interstitial H atom near the interface of SiO2 with GaN(1-100), distance to interface 1 = 0.1 Å, in a-SiO2, CN(O) = 1 at q = +1, CN(Si) = 1 at q = -1; hybrid DFT (HSE06) (remark: one site in one model; its depth differs with its charge; this method missed its lab check); energy of the +1/-1 transition level relative to the valence-band edge of GaN 2.97 eV; trap level (+1/-1) below EC of GaN 0.24 eV; ε(+1/-1) − E_VBM, a-SiO2 3.87 eV; thermodynamic transition level (+1/-1), energy below the conduction band minimum of amorphous SiO2 3.61 eV